Calculated properties

PBEsol ΔSCF on r²SCAN+rVV10 geometries run on a-Si3N4 carrying 4.3 F and 4.3 NH per square nanometre, surface Si atom (bonded to 3 N, and to O of the adsorbate; 3.8 Å below the adsorbate-free surface's top heavy atom; one of 2 alike) beside adsorbed atomic O, surface coverage 0.86 nm⁻² (remark: its lab check passed, but had no case like this; one small patch, and a learned potential made the glass; the surface is metastable, as it has a lower form; a bond of the surface opens) finished: Si 2p3/2 binding energy (referenced to the vacuum level of the adsorbate-free surface, calibrated to one measured line) = 106.70 eV, Si 2p3/2 BE shift from the substrate signal = -0.16 eV